Computed values

Q: What does r2SCAN give for Al2Ga4As3Sb3 [P3m1] (remark: without LO-TO splitting)?
A: The highest phonon wavenumber at q = 0 (without LO–TO splitting) is 342 cm-1.

Task: estimate the HSE06 result for Cd5Zn [P-6m2] (keeping the Mg5Zn lattice).
Answer: density of states N(E) averaged over approximately EF ± 0.2 eV 0.302 states/eV per atom

Q: What does HSE06 give for Na4RaP2 [R-3m] (-1% strain applied along the [1-100] axis)?
A: The calculated minimum vertical band gap is 1.345 eV, the E_strained − E_unstrained is 0.491 meV atom⁻¹ and the σ_uniaxial (tensile > 0) is -0.600 GPa.

Q: What does PBEsol give for Mo3Ni [Pm-3n]?
A: The Poisson's ratio (Voigt–Reuss–Hill average) is 0.313, the longitudinal wave velocity of the polycrystalline aggregate is 6.452 km/s, the isotropic aggregate VS is 3.369 km/s and the Debye temperature derived from elastic moduli is 464.6 K.

Task: estimate the rVV10 result for BaSrMg4Au2Ag2 [Amm2].
Answer: density of states N(E) averaged over approximately EF ± 0.4 eV 0.526 states/eV per atom and excess enthalpy over a mechanical mixture of I4mm BaMg2AuAg and I4mm SrMg2AuAg 3.914 meV atom⁻¹

Q: What does LDA give for TaRhPb [F-43m] (remark: without LO-TO splitting)?
A: The highest phonon wavenumber at q = 0 (without LO–TO splitting) is 212 cm-1.

Task: estimate the HSE06 result for CaCu2 [Imma].
Answer: ΔHf -0.10 eV atom⁻¹

Q: What does MS0 give for BeHgGe2P4 [I-4]?
A: The calculated band gap is 1.42 eV.

Task: estimate the BEEF-vdW result for Sc3Co6ZnIn2 [C2/m].
Answer: density of states N(E) averaged over approximately EF ± 0.4 eV 0.857 states/eV per atom

Task: estimate the HSE03 result for CsSn4Bi3 [P4/mmm].
Answer: calculated band gap 0.00 eV

Q: What does PBEsol give for Ru2CoAl4 [R-3m] (+2% uniaxial strain along [11-20], other dimensions held) (remark: without LO-TO splitting)?
A: The highest phonon wavenumber at q = 0 (without LO–TO splitting) is 346 cm-1.

Task: estimate the PET-OMat-S (machine-learned potential) result for Nb6V4CrFe [C2/m].
Answer: ΔHf 0.03 eV atom⁻¹